First-principles data

r2SCAN ΔSCF on HSE06 geometries predicts that a Si atom (bonded to 3 C at 1.84 to 1.85 Å; 2.0 Å from the defect's centre; 2.1 Å into the 4H-SiC from the interface) at a C vacancy (charge +2; 3.8 Å into the 4H-SiC from the interface) in a stack of SiO<sub>2</sub>/4H-SiC(11-20) (remark: atoms' shifts narrowly missed their lab check; one small model of the interface; the frozen core made Si's shifts 12% too large in test molecules) has a Si 2p core-level shift relative to the mean binding energy inside defect-free 4H-SiC of 1.07 eV.
HSE06 ΔSCF gives a Si atom (bonded to 1 H at 1.59 Å and 3 Si at 2.33 to 2.34 Å; bonded to the added H; 8.6 Å into the Si from the interface) at interstitial H (charge +1; 8.3 Å into the Si from the interface) in a stack of SiO<sub>2</sub>-covered Si(001) (model #3) (remark: atoms' shifts narrowly missed their lab check; one small model of the interface; the frozen core made Si's shifts 12% too large in test molecules) a Si 2p binding energy shift with respect to the same atom without the defect of 1.12 eV.
HSE06 ΔSCF on r2SCAN geometries predicts that In on Si's site next to N on Si's site in diamond cubic Si [Fd-3m] (charge 0, atom: Si with 1 N at 1.91 Å and 3 Si at 2.38 to 2.43 Å, 1.9 Å from the defect) (remark: such values missed their lab check; one k-point can split like atoms by about 0.3 eV; the frozen core may make Si's shifts 10 to 20% too large) has a Si 2p core-electron binding energy shift (ΔCEBE) relative to the pristine lattice of 1.17 eV.